Relaxed structures from a DFT study of N on P's site at the B core of the 30° Shockley partial in BP (F-43m)

They can include metastable forms and reference structures, such as a clean host or a free molecule. Learned potentials proposed many of the starting structures, and made any amorphous part.

The defect in the dipole's cell (B288NP287, charge +2), relaxed in r2SCAN:
576
Lattice="17.1489 -15.7539 0.7958 16.2748 15.7539 -0.6512 0 0 12.8304" pbc="T T T"
P 10.001 7.546 -0.247
B 11.873 8.191 -0.158
B 22.995 8.187 -0.198
P 13.768 4.911 -0.103
P 19.337 4.907 -0.082
B 15.624 5.56 -0.083
B 21.176 5.567 -0.124
P 15.606 7.526 -0.098
P 21.156 7.522 -0.137
B 17.46 8.174 -0.094
P 17.465 10.14 -0.073
P 11.889 10.168 -0.139
B 13.764 10.807 -0.083
B 19.316 10.788 -0.092
P 17.547 2.288 -0.011
B 13.818 2.944 -0.047
B 19.384 2.945 -0.035
P 13.811 12.775 -0.017
P 19.34 12.753 -0.039
B 15.683 13.43 0.004
P 10.334 -0.366 0.146
P 15.795 -0.332 0.088
B 12.128 0.316 0.076
B 17.628 0.323 0.071
B 10.367 -2.343 0.242
B 21.467 -2.281 0.218
B 23.34 0.288 0.219
P 23.42 -5.535 0.365
B 8.579 -5.028 0.377
P 8.579 -3.115 0.372
P 25.274 -2.793 0.42
P 6.719 -5.63 0.466
B 25.271 -4.825 0.469
B 4.904 -2.348 0.569
B 27.204 -2.256 0.717
P 4.955 -0.352 0.7
B 3.172 0.334 0.783
P 32.957 -0.336 0.922
B 31.137 0.334 0.967
P 3.362 2.312 0.957
B 5.262 2.955 1.031
P 27.28 -0.297 1.078
P 5.304 4.926 1.102
B 27.573 2.982 1.229
P 27.605 4.941 1.259
B 7.186 5.557 1.257
B 9.065 8.222 1.323
P 9.142 2.243 1.43
P 25.724 2.34 1.408
P 10.959 4.905 1.423
B 23.936 5.606 1.373
P 23.924 7.546 1.379
B 11 2.932 1.49
B 22.148 2.968 1.51
P 16.56 4.906 1.531
P 22.107 4.923 1.467
B 12.822 5.562 1.481
B 18.406 5.557 1.52
P 12.81 7.536 1.462
P 18.386 7.519 1.507
B 14.674 8.181 1.501
B 20.232 8.169 1.479
P 20.231 10.126 1.495
P 14.686 10.151 1.524
B 16.547 10.8 1.539
P 7.672 -0.541 1.596
B 20.408 0.325 1.648
P 14.763 2.288 1.582
P 20.323 2.292 1.568
B 16.608 2.942 1.58
P 16.588 12.767 1.599
B 18.444 13.424 1.589
B 16.82 -12.771 1.744
P 13.027 -0.341 1.714
P 18.578 -0.331 1.677
N 24.065 -0.272 1.707
B 9.383 0.293 1.716
B 14.859 0.323 1.683
P 14.964 -13.435 1.756
P 16.868 -10.805 1.808
B 18.73 -10.149 1.825
P 18.751 -8.178 1.85
B 15.033 -7.536 1.845
P 15.02 -5.572 1.835
B 16.867 -4.916 1.825
P 11.288 -2.979 1.849
P 16.823 -2.951 1.779
B 13.114 -2.306 1.79
B 18.667 -2.296 1.776
B 13.176 -10.156 1.854
P 13.186 -8.194 1.873
B 20.617 -7.521 1.891
P 20.615 -5.541 1.874
B 11.321 -4.94 1.887
B 22.488 -4.862 1.932
P 22.444 -2.867 1.859
B 24.244 -1.959 1.871
P 24.352 -8.204 2.03
B 9.499 -7.566 1.968
P 9.491 -5.623 1.974
B 7.648 -2.437 1.963
B 25.519 0.419 1.985
P 26.225 -5.535 2.095
B 5.798 -4.983 2.092
P 5.809 -3.038 2.124
B 28.11 -4.918 2.247
P 28.147 -2.946 2.317
B 6.025 0.297 2.275
B 30.043 -2.313 2.383
P 2.263 -0.341 2.368
B 0.443 0.333 2.413
P 30.206 -0.332 2.543
B 28.41 0.339 2.616
P 6.212 2.262 2.627
P 28.502 2.323 2.779
B 8.129 2.871 2.941
P 8.13 4.875 2.903
B 26.698 5.609 2.881
B 23.216 0.263 3.029
B 24.842 3.108 2.968
P 24.843 5.007 2.97
B 10.002 5.554 2.992
P 10.001 7.546 2.959
B 23.002 8.178 3.01
P 11.959 2.279 3.142
P 23.082 2.29 3.082
P 13.766 4.909 3.105
P 19.342 4.905 3.123
B 15.622 5.559 3.125
B 21.182 5.563 3.081
P 15.606 7.526 3.11
P 21.159 7.52 3.071
B 11.872 8.192 3.051
B 17.46 8.175 3.113
P 17.468 10.142 3.133
P 11.886 10.172 3.07
B 13.76 10.809 3.127
B 19.321 10.792 3.115
P 21.356 -0.327 3.243
P 17.553 2.288 3.194
B 13.813 2.941 3.163
B 19.391 2.942 3.168
P 13.803 12.779 3.194
P 19.356 12.758 3.165
B 15.674 13.431 3.215
P 17.724 -13.436 3.339
P 15.811 -0.332 3.293
B 12.069 0.315 3.306
B 17.646 0.323 3.272
B 14.064 -12.767 3.381
B 19.597 -12.774 3.362
P 14.098 -10.805 3.439
P 19.651 -10.806 3.43
B 15.948 -10.15 3.42
P 15.962 -8.185 3.445
B 17.815 -7.531 3.449
P 17.804 -5.566 3.437
B 14.091 -4.921 3.438
P 14.051 -2.958 3.396
P 19.614 -2.947 3.404
B 15.887 -2.297 3.371
B 21.457 -2.28 3.423
P 10.233 -0.372 3.376
B 21.525 -10.16 3.489
P 10.427 -8.206 3.547
P 21.548 -8.182 3.509
B 12.266 -7.541 3.488
P 12.254 -5.584 3.479
B 19.658 -4.911 3.459
B 10.352 -2.33 3.454
B 23.418 -7.526 3.599
P 23.426 -5.532 3.565
B 8.554 -4.963 3.59
B 25.287 -4.834 3.638
P 8.539 -3.001 3.588
P 25.301 -2.81 3.588
P 6.717 -5.626 3.675
B 4.936 -2.35 3.774
B 27.231 -2.257 3.915
P 5.076 -0.371 3.882
B 25.748 0.498 3.853
B 3.244 0.324 3.961
P 32.929 -0.335 4.144
P 27.45 -0.296 4.177
B 31.099 0.335 4.191
P 3.374 2.306 4.156
B 5.269 2.946 4.227
P 5.309 4.923 4.304
B 27.604 3.016 4.404
P 25.78 2.367 4.468
P 27.62 4.959 4.458
B 7.188 5.556 4.461
B 9.064 8.226 4.527
P 9.117 2.234 4.647
P 10.954 4.9 4.632
B 23.939 5.599 4.604
P 23.924 7.542 4.603
P 24.17 -0.297 4.747
B 10.988 2.923 4.7
B 22.157 2.929 4.709
P 16.561 4.906 4.737
P 22.114 4.903 4.672
B 12.82 5.559 4.689
B 18.408 5.556 4.726
P 12.809 7.533 4.669
P 18.386 7.518 4.713
B 14.674 8.179 4.708
B 20.231 8.167 4.685
P 14.687 10.149 4.729
P 20.228 10.123 4.704
B 16.549 10.799 4.745
P 14.767 2.288 4.787
P 20.325 2.288 4.778
B 16.611 2.941 4.785
P 16.591 12.767 4.801
B 18.449 13.424 4.791
P 13.044 -0.34 4.903
P 18.591 -0.331 4.888
B 14.871 0.323 4.878
B 20.434 0.329 4.856
P 14.954 -13.435 4.969
B 16.813 -12.772 4.956
P 16.864 -10.806 5.017
B 18.726 -10.152 5.033
P 15.022 -5.569 5.043
B 16.868 -4.914 5.033
P 11.292 -2.98 5.049
P 16.825 -2.949 4.988
B 13.117 -2.306 4.992
B 18.67 -2.295 4.986
B 9.276 0.282 4.986
B 13.186 -10.144 5.058
P 13.191 -8.187 5.081
P 18.746 -8.183 5.057
B 15.037 -7.532 5.053
B 20.61 -7.531 5.098
P 20.606 -5.558 5.08
B 11.323 -4.941 5.088
B 22.469 -4.894 5.137
P 22.445 -2.921 5.068
B 24.312 -2.23 5.122
P 24.352 -8.203 5.235
B 9.5 -7.569 5.164
P 9.492 -5.626 5.162
P 26.224 -5.528 5.299
B 5.793 -4.988 5.304
B 7.622 -2.43 5.26
P 5.796 -3.045 5.35
B 28.106 -4.911 5.459
P 28.142 -2.935 5.534
B 5.911 0.315 5.548
B 30.034 -2.307 5.601
P 2.29 -0.342 5.552
B 0.467 0.333 5.6
P 7.612 -0.537 5.663
P 30.144 -0.323 5.785
P 6.187 2.275 5.849
B 28.294 0.362 5.866
P 28.462 2.335 5.992
P 8.125 4.878 6.113
B 26.705 5.6 6.089
B 8.119 2.88 6.153
B 24.904 2.948 6.175
P 24.874 4.923 6.175
B 10 5.555 6.199
P 10.001 7.546 6.165
B 22.997 8.183 6.216
P 11.969 2.281 6.346
P 23.085 2.299 6.317
P 13.769 4.91 6.312
P 19.34 4.903 6.33
B 15.624 5.559 6.332
B 21.181 5.554 6.284
P 15.606 7.526 6.318
P 21.159 7.514 6.275
B 11.873 8.19 6.256
B 17.46 8.173 6.321
P 17.465 10.139 6.342
P 11.89 10.168 6.274
B 13.764 10.807 6.331
B 19.316 10.788 6.324
B 23.222 0.349 6.395
P 17.551 2.287 6.402
B 13.819 2.944 6.368
B 19.389 2.941 6.376
P 13.813 12.776 6.397
P 19.34 12.753 6.376
B 15.684 13.431 6.418
P 17.732 -13.437 6.542
P 15.804 -0.332 6.5
P 21.383 -0.323 6.473
B 12.129 0.316 6.492
B 17.642 0.322 6.479
B 14.045 -12.77 6.593
B 19.603 -12.777 6.564
P 14.093 -10.805 6.648
P 19.652 -10.81 6.634
B 15.946 -10.152 6.629
P 17.805 -5.565 6.645
B 14.089 -4.92 6.646
P 14.047 -2.956 6.604
P 19.622 -2.945 6.61
B 15.885 -2.297 6.579
B 21.475 -2.284 6.63
P 10.335 -0.366 6.562
B 21.526 -10.167 6.695
P 15.961 -8.185 6.653
P 21.546 -8.189 6.716
B 12.265 -7.541 6.696
B 17.815 -7.532 6.657
P 12.249 -5.583 6.688
B 19.661 -4.912 6.666
B 10.367 -2.344 6.658
P 10.422 -8.203 6.756
B 23.416 -7.535 6.808
P 23.419 -5.546 6.777
B 8.579 -5.029 6.792
P 8.579 -3.116 6.788
P 25.293 -2.863 6.826
P 6.719 -5.633 6.881
B 25.288 -4.862 6.866
B 4.903 -2.348 6.984
B 27.207 -2.254 7.139
P 4.954 -0.352 7.115
B 3.17 0.334 7.197
P 32.96 -0.336 7.333
B 31.141 0.336 7.378
P 3.36 2.312 7.372
B 5.261 2.954 7.446
P 27.361 -0.287 7.502
P 5.303 4.925 7.517
B 27.598 3.02 7.644
P 27.62 4.962 7.676
B 7.185 5.555 7.672
B 9.066 8.216 7.739
P 9.142 2.244 7.845
P 25.769 2.386 7.83
P 10.958 4.908 7.839
B 23.939 5.601 7.788
P 23.925 7.542 7.794
B 11 2.933 7.905
B 22.15 2.956 7.926
P 16.562 4.905 7.946
P 22.111 4.915 7.883
B 12.822 5.563 7.896
B 18.41 5.554 7.935
P 12.81 7.535 7.877
P 18.387 7.517 7.921
B 14.674 8.181 7.916
B 20.235 8.163 7.893
P 20.232 10.123 7.909
P 14.686 10.151 7.939
P 7.672 -0.541 8.011
P 14.767 2.288 7.997
P 20.324 2.291 7.985
B 16.613 2.94 7.995
B 16.547 10.8 7.954
P 16.588 12.768 8.014
B 18.444 13.424 8.005
P 13.031 -0.341 8.129
P 18.587 -0.33 8.095
P 24.08 -0.283 8.102
B 9.383 0.293 8.131
B 14.867 0.323 8.098
B 20.42 0.329 8.067
P 14.964 -13.434 8.17
B 16.819 -12.772 8.159
P 16.867 -10.806 8.223
B 18.728 -10.154 8.239
P 15.023 -5.569 8.25
B 16.869 -4.914 8.24
P 16.827 -2.949 8.194
B 13.115 -2.306 8.205
B 18.673 -2.295 8.192
B 13.187 -10.143 8.27
P 13.192 -8.186 8.289
P 18.746 -8.185 8.265
B 15.037 -7.531 8.26
B 20.609 -7.534 8.306
P 20.603 -5.563 8.289
B 11.321 -4.94 8.302
B 22.463 -4.901 8.348
P 11.289 -2.979 8.264
P 22.434 -2.93 8.283
B 24.286 -2.236 8.344
P 24.351 -8.207 8.445
B 9.5 -7.567 8.383
P 9.491 -5.624 8.389
B 7.648 -2.438 8.378
B 25.763 0.529 8.416
P 26.23 -5.548 8.512
B 5.799 -4.984 8.507
P 5.809 -3.038 8.539
B 28.113 -4.922 8.663
P 28.154 -2.949 8.733
B 6.024 0.297 8.69
B 30.052 -2.314 8.802
P 2.262 -0.341 8.784
B 0.442 0.333 8.829
P 30.24 -0.335 8.967
B 28.461 0.337 9.049
P 6.212 2.262 9.042
P 28.512 2.329 9.196
P 8.13 4.875 9.32
B 26.702 5.612 9.299
B 8.129 2.871 9.357
B 24.844 3.109 9.398
P 24.843 5.01 9.39
B 10.001 5.555 9.41
P 10 7.549 9.379
B 23.003 8.177 9.425
P 23.064 2.324 9.542
P 13.767 4.909 9.52
P 19.344 4.903 9.541
B 15.623 5.559 9.54
B 21.186 5.555 9.501
P 15.606 7.526 9.524
P 21.161 7.515 9.488
B 11.873 8.192 9.467
B 17.461 8.175 9.528
P 17.469 10.141 9.548
P 11.887 10.17 9.486
B 13.761 10.808 9.543
B 19.322 10.791 9.529
P 11.96 2.279 9.556
P 17.557 2.287 9.612
B 13.814 2.941 9.577
B 19.394 2.941 9.588
P 13.807 12.777 9.612
P 19.356 12.757 9.58
B 15.677 13.43 9.632
P 15.818 -0.331 9.711
P 21.322 -0.318 9.714
B 12.07 0.315 9.72
B 17.657 0.323 9.695
B 23.111 0.355 9.682
P 17.723 -13.437 9.755
B 14.071 -12.764 9.798
B 19.596 -12.775 9.778
P 19.649 -10.808 9.845
B 15.951 -10.149 9.836
P 14.052 -2.957 9.811
P 19.618 -2.947 9.822
B 15.889 -2.297 9.787
B 21.466 -2.281 9.846
P 10.233 -0.372 9.79
P 14.103 -10.801 9.856
B 21.523 -10.163 9.905
P 15.963 -8.184 9.86
P 21.545 -8.187 9.926
B 12.268 -7.539 9.904
B 17.816 -7.531 9.865
P 12.255 -5.583 9.895
P 17.804 -5.565 9.853
B 14.093 -4.92 9.854
B 19.658 -4.913 9.874
B 10.352 -2.33 9.869
P 10.428 -8.203 9.964
B 23.416 -7.534 10.017
P 23.421 -5.546 9.985
B 8.554 -4.964 10.005
P 8.539 -3.001 10.003
P 25.306 -2.871 10.024
P 6.717 -5.627 10.09
B 25.293 -4.864 10.071
B 4.936 -2.35 10.189
B 27.233 -2.267 10.327
P 5.075 -0.371 10.297
B 25.803 0.524 10.307
B 3.244 0.324 10.377
P 27.483 -0.303 10.6
P 32.937 -0.336 10.566
B 31.112 0.334 10.618
P 3.374 2.306 10.572
B 5.269 2.946 10.643
P 5.308 4.923 10.72
B 27.614 3.023 10.824
P 25.793 2.384 10.899
P 27.625 4.963 10.876
B 7.188 5.556 10.878
P 10.954 4.9 11.048
B 23.936 5.605 11.024
P 23.924 7.545 11.019
B 9.062 8.228 10.954
P 9.117 2.234 11.062
B 10.988 2.923 11.115
P 22.112 4.909 11.109
B 12.82 5.559 11.104
B 18.407 5.557 11.142
P 12.809 7.532 11.084
P 18.385 7.518 11.128
B 14.674 8.179 11.123
B 20.231 8.168 11.1
P 14.688 10.149 11.145
P 20.228 10.123 11.118
P 14.767 2.289 11.202
P 20.325 2.29 11.206
B 16.611 2.942 11.201
B 22.153 2.938 11.161
P 16.561 4.906 11.152
B 16.55 10.798 11.16
P 16.593 12.766 11.218
B 18.45 13.424 11.207
P 13.044 -0.34 11.317
P 18.591 -0.33 11.329
P 24.214 -0.275 11.266
B 14.87 0.323 11.293
B 20.431 0.331 11.314
P 14.958 -13.436 11.387
B 16.815 -12.772 11.373
P 16.865 -10.806 11.433
B 18.726 -10.151 11.449
B 16.869 -4.913 11.449
P 16.825 -2.949 11.404
B 13.117 -2.306 11.407
B 18.669 -2.294 11.404
B 9.276 0.282 11.4
B 13.189 -10.141 11.475
P 13.193 -8.185 11.497
P 18.747 -8.182 11.474
B 15.038 -7.53 11.469
B 20.61 -7.53 11.515
P 15.023 -5.569 11.459
P 20.606 -5.557 11.497
B 11.323 -4.941 11.504
P 11.292 -2.98 11.464
P 22.446 -2.918 11.489
B 24.316 -2.225 11.533
B 9.5 -7.568 11.581
P 9.492 -5.626 11.578
B 22.47 -4.892 11.554
P 24.351 -8.204 11.654
P 26.22 -5.522 11.732
B 5.793 -4.988 11.719
B 7.622 -2.43 11.675
P 5.796 -3.045 11.765
B 28.106 -4.913 11.876
P 28.142 -2.94 11.949
B 30.035 -2.31 12.017
P 2.292 -0.343 11.97
B 0.471 0.333 12.02
B 5.911 0.315 11.963
P 7.612 -0.537 12.078
P 30.145 -0.328 12.21
B 28.289 0.346 12.292
P 6.187 2.275 12.264
P 28.46 2.322 12.41
P 8.126 4.878 12.529
B 26.704 5.6 12.505
B 8.119 2.88 12.569
B 24.901 2.965 12.596
P 24.872 4.932 12.592
B 10 5.554 12.616
P 11.969 2.28 12.76
P 23.105 2.276 12.776
P 21.428 -0.327 12.934
P 17.734 -13.436 12.959
B 14.043 -12.775 13.01
B 19.604 -12.776 12.98
B 15.945 -10.153 13.045
P 14.046 -2.957 13.019
P 19.618 -2.943 13.025
B 15.882 -2.298 12.995
P 14.091 -10.809 13.065
P 19.654 -10.808 13.05
B 21.527 -10.164 13.111
P 15.961 -8.186 13.069
P 21.548 -8.184 13.132
B 12.264 -7.542 13.111
B 17.815 -7.531 13.073
P 12.248 -5.584 13.104
P 17.806 -5.565 13.061
B 14.088 -4.92 13.062
B 19.661 -4.908 13.081
P 10.422 -8.204 13.172
B 23.417 -7.529 13.226
